DFT results

r2SCAN+D3(BJ) run on monoclinic HfMoSe4 (Cm) finished: average nearest-neighbor distance at the 6-coordinate Hf site = 2.648 Å
rev-vdW-DF2 run on monoclinic HfPt2Se3Te3 (Cm) finished: average nearest-neighbor distance at the 6-coordinate Hf site = 2.810 Å
r2SCAN+D3(BJ) run on monoclinic HfSn4S8Se2 (C2/m) finished: average nearest-neighbor distance at the 6-coordinate Hf site = 2.597 Å
r2SCAN+rVV10 run on monoclinic HfPt2S6 (C2/m) finished: average nearest-neighbor distance at the 6-coordinate Hf site = 2.533 Å
DFT (r2SCAN) run on monoclinic HfTa2Se4 (C2/m) finished: average nearest-neighbor distance at the 6-coordinate Hf site = 2.689 Å
r2SCAN+D3(BJ) run on monoclinic TaTiVHfS8 (P2/m) finished: average nearest-neighbor distance at the 6-coordinate Hf site = 2.499 Å
DFT (PBEsol) run on monoclinic CrHf2NbN4 (C2/m) finished: average nearest-neighbor distance at the 6-coordinate Hf site = 2.210 Å
rev-vdW-DF2 run on monoclinic Hf2S3Se (C2/m) finished: average nearest-neighbor distance at the 6-coordinate Hf site = 2.576 Å